Simulation summary

crystal & symmetry & system & method & ¹⁷O A_iso [MHz] & uniaxial hyperfine constant b of the oxygen-17 nucleus (A∥ = a + 2b) [MHz] & ¹⁷O quadrupole coupling constant [MHz] & integrated spin magnetization in the atom's Voronoi volume [electrons] \\
\hline
α-Al2O3 & R-3c, No. 167 & palladium dopant on an aluminum site, charge 0, spin 1/2, about C1 symmetry, nucleus: O with 3 Al at 1.87 to 2.02 Å and 1 Pd at 2.01 Å, 2.01 Å from the atom with the most spin, mean of 3 alike & DD-PBE0 on HSE06 geometries & -17.2 & -4.54 & -4.28 & 0.020 \\